formula	space group	system	expt.	method	result
Sn5Nb3O12F	No. 176	-	-	DFT (r2SCAN)	mass per unit volume 4.95 g cm⁻³; energy relative to competing phases 224 meV atom⁻¹; cohesive energy 5.37 eV atom⁻¹
InSn7	No. 215	-	-	DFT (r2SCAN)	mass per unit volume 5.54 g cm⁻³; energy relative to competing phases 33 meV atom⁻¹; cohesive energy 3.08 eV atom⁻¹; electronic DOS g(EF) 0.35 per eV per atom
La3In5	No. 63	-	-	r²SCAN+rVV10	mass per unit volume 7.07 g cm⁻³; energy relative to competing phases -14 meV atom⁻¹; cohesive energy 3.93 eV atom⁻¹; electronic DOS g(EF) 0.62 per eV per atom
PrAuPb	No. 194	-	-	DFT (r2SCAN)	mass per unit volume 11.24 g cm⁻³; energy relative to competing phases 133 meV atom⁻¹; electronic DOS g(EF) 0.32 per eV per atom
Y3PtAg2	No. 123	-	-	DFT (r2SCAN)	mass per unit volume 8.19 g cm⁻³; energy relative to competing phases 25 meV atom⁻¹; cohesive energy 4.61 eV atom⁻¹; electronic DOS g(EF) 0.65 per eV per atom
Nb15SiB16	No. 35	-	-	DFT (r2SCAN)	mass per unit volume 7.34 g cm⁻³; energy relative to competing phases 98 meV atom⁻¹; cohesive energy 6.99 eV atom⁻¹; electronic DOS g(EF) 0.18 per eV per atom
LaCuOTe	No. 129	-	-	DFT (r2SCAN)	mass per unit volume 7.02 g cm⁻³; energy relative to competing phases 9 meV atom⁻¹; cohesive energy 5.32 eV atom⁻¹
MgZn2S3	No. 9	-	-	DFT (r2SCAN)	mass per unit volume 3.38 g cm⁻³; energy relative to competing phases 19 meV atom⁻¹; cohesive energy 3.43 eV atom⁻¹
Pr5UN6	No. 12	-	-	r²SCAN+rVV10	mass per unit volume 8.46 g cm⁻³; energy relative to competing phases -22 meV atom⁻¹; electronic DOS g(EF) 0.29 per eV per atom
ZnNi2O4	No. 88	-	-	DFT (r2SCAN)	mass per unit volume 5.99 g cm⁻³; energy relative to competing phases -36 meV atom⁻¹; cohesive energy 4.44 eV atom⁻¹
TmCu4Al8	No. 139	-	-	DFT (r2SCAN)	mass per unit volume 5.52 g cm⁻³; energy relative to competing phases -4 meV atom⁻¹; electronic DOS g(EF) 0.25 per eV per atom
ZrTi5ON5	No. 8	spin polarisation off	-	DFT (r2SCAN)	mass per unit volume 5.75 g cm⁻³; cohesive energy 6.70 eV atom⁻¹; electronic DOS g(EF) 0.402 per eV per atom
SrMg2N2	No. 164	-	-	DFT (r2SCAN)	mass per unit volume 3.81 g cm⁻³; energy relative to competing phases -29 meV atom⁻¹; cohesive energy 3.84 eV atom⁻¹
W2CuAl5	No. 123	-	-	r²SCAN+rVV10	mass per unit volume 8.17 g cm⁻³; energy relative to competing phases 27 meV atom⁻¹; cohesive energy 5.11 eV atom⁻¹; electronic DOS g(EF) 0.09 per eV per atom
SrCu2GeS4	P3221	-	SrCu2GeS4 (trigonal): density = 4.12 g/cm³ (from lattice parameters, X-ray)	DFT (r2SCAN)	mass per unit volume 4.17 g cm⁻³; energy relative to competing phases -8 meV atom⁻¹; cohesive energy 4.09 eV atom⁻¹
La3PtGe3	No. 44	-	-	DFT (r2SCAN)	mass per unit volume 7.70 g cm⁻³; energy relative to competing phases 42 meV atom⁻¹; cohesive energy 5.18 eV atom⁻¹; electronic DOS g(EF) 0.59 per eV per atom
Ca4SiP4	No. 218	-	-	DFT (r2SCAN)	mass per unit volume 2.49 g cm⁻³; energy relative to competing phases -43 meV atom⁻¹; cohesive energy 4.18 eV atom⁻¹
BaBiBS4	No. 12	-	-	r²SCAN+rVV10	mass per unit volume 4.67 g cm⁻³; energy relative to competing phases 1 meV atom⁻¹; cohesive energy 4.44 eV atom⁻¹
Cu2MgO4	No. 88	-	-	DFT (r2SCAN)	mass per unit volume 5.33 g cm⁻³; energy relative to competing phases 12 meV atom⁻¹; cohesive energy 4.27 eV atom⁻¹
HfRhGa2	No. 63	-	-	DFT (r2SCAN)	mass per unit volume 10.81 g cm⁻³; energy relative to competing phases 34 meV atom⁻¹; cohesive energy 5.09 eV atom⁻¹; electronic DOS g(EF) 0.39 per eV per atom
TiSnS3	No. 62	-	-	r²SCAN+rVV10	mass per unit volume 4.06 g cm⁻³; energy relative to competing phases -1 meV atom⁻¹; cohesive energy 4.64 eV atom⁻¹
Ba2SrTeO6	No. 12	-	-	DFT (r2SCAN)	mass per unit volume 6.12 g cm⁻³; energy relative to competing phases -45 meV atom⁻¹; cohesive energy 5.08 eV atom⁻¹
YZr3N4	No. 65	-	-	DFT (r2SCAN)	mass per unit volume 6.91 g cm⁻³; energy relative to competing phases 22 meV atom⁻¹; cohesive energy 6.98 eV atom⁻¹; electronic DOS g(EF) 0.29 per eV per atom
RbCuMnTe2	No. 119	-	-	r²SCAN+rVV10	mass per unit volume 5.44 g cm⁻³; energy relative to competing phases -11 meV atom⁻¹; cohesive energy 3.41 eV atom⁻¹